Simulation summary

We ran rev-vdW-DF2 on Zn(Me-amd)(C2H5) adsorbed on Ir(111) (Me-amd: N,N'-dimethylacetamidinate) and found that its closest Zn(ads)–Ir(surf) contact is 2.55 Å, its closest N(ads)–Ir(surf) contact is 2.09 Å, its closest C(ads)–Ir(surf) contact is 2.10 Å, its intra-adsorbate Zn–C bond length is 1.98 Å, its C–C bond length in the adsorbate is 1.52 Å and its d_max(C-N) within the adsorbate is 1.49 Å.